* YGdBaSiTe₂ in #156: r²SCAN (remark: the magnetic order is undecided) largest atomic magnetic moment 7.06 Bohr magnetons, μ_0M_s 0.00 T, energy change from FM to the most stable non-FM ordering -3 meV per magnetic atom
* Zn₂Fe₄Ba₃As₄P₂ in #107: r²SCAN largest atomic magnetic moment 2.90 Bohr magnetons, μ_0M_s 0.00 T, magnitude of the spin polarization at the Fermi level 0.00 %, energy change from FM to the most stable non-FM ordering -304 meV per magnetic atom
* Mn4NiRhGaSi in Pmm2: r²SCAN largest atomic magnetic moment 3.64 Bohr magnetons, μ_0M_s 0.17 T, magnitude of the spin polarization at the Fermi level 11 %, energy change from FM to the most stable non-FM ordering -199 meV per magnetic atom
* Au₂O₂F₆ in #4: r2SCAN+rVV10 (remark: the magnetic order is undecided) largest atomic magnetic moment 0.58 Bohr magnetons, μ_0M_s 0.05 T
* Fe₃Co₄ intermetallic in #148: r²SCAN largest atomic magnetic moment 3.06 Bohr magnetons, μ_0M_s 2.40 T, magnitude of the spin polarization at the Fermi level 55 %, energy change from FM to the most stable non-FM ordering 77 meV per magnetic atom
* Rb₂FeAl₃ intermetallic in #51: r²SCAN largest atomic magnetic moment 1.10 Bohr magnetons, μ_0M_s 0.00 T, magnitude of the spin polarization at the Fermi level 1 %, energy change from FM to the most stable non-FM ordering -157 meV per magnetic atom
* cesium nickel cobalt oxide Cs₂NiCoO₄ in #5: r2SCAN+U largest atomic magnetic moment 2.89 Bohr magnetons, μ_0M_s 0.00 T, energy change from FM to the most stable non-FM ordering -182 meV per magnetic atom
* infinite-layer CuCaO₂: r²SCAN largest atomic magnetic moment 0.47 Bohr magnetons, μ_0M_s 0.00 T, energy change from FM to the most stable non-FM ordering -40 meV per magnetic atom; vs observed: ordered moment 0.51 μB (for Cu)
* Y2AgNiO5 in Immm: r2SCAN+U largest atomic magnetic moment 1.63 Bohr magnetons, μ_0M_s 0.00 T, energy change from FM to the most stable non-FM ordering -25 meV per magnetic atom
* palladium titanium oxide PdTiO₂ in #6: r2SCAN+U (remark: the magnetic order is undecided) largest atomic magnetic moment 0.49 Bohr magnetons, μ_0M_s 0.09 T, magnitude of the spin polarization at the Fermi level 57 %, energy change from FM to the most stable non-FM ordering 0.0 meV per magnetic atom
* Mn4GaGe3 in R3: r²SCAN largest atomic magnetic moment 3.31 Bohr magnetons, μ_0M_s 0.00 T, magnitude of the spin polarization at the Fermi level 0.00 %, energy change from FM to the most stable non-FM ordering -14.1 meV per magnetic atom
* CuCrO₅As in #15: r²SCAN largest atomic magnetic moment 2.40 Bohr magnetons, μ_0M_s 0.26 T, energy change from FM to the most stable non-FM ordering -35.8 meV per magnetic atom
* lithium manganese gallium telluride Li₃Mn₂Ga₂Te₇ in #5: r²SCAN largest atomic magnetic moment 4.27 Bohr magnetons, μ_0M_s 0.25 T, magnitude of the spin polarization at the Fermi level 100 %, energy change from FM to the most stable non-FM ordering 30 meV per magnetic atom
* iron tungsten oxide Fe₃WO₆ in #148: r2SCAN+U (remark: the magnetic order is undecided) largest atomic magnetic moment 3.41 Bohr magnetons, μ_0M_s 0.00 T, energy change from FM to the most stable non-FM ordering -4 meV per magnetic atom
* Co₆Mn₄CrVB₆ in #6: r²SCAN largest atomic magnetic moment 3.01 Bohr magnetons, μ_0M_s 1.38 T, magnitude of the spin polarization at the Fermi level 40 %, energy change from FM to the most stable non-FM ordering 17 meV per magnetic atom
* WCrCoCaSe₆ in #1: r²SCAN (remark: the magnetic order is undecided) largest atomic magnetic moment 2.98 Bohr magnetons, μ_0M_s 0.02 T, magnitude of the spin polarization at the Fermi level 3 %, energy change from FM to the most stable non-FM ordering -16 meV per magnetic atom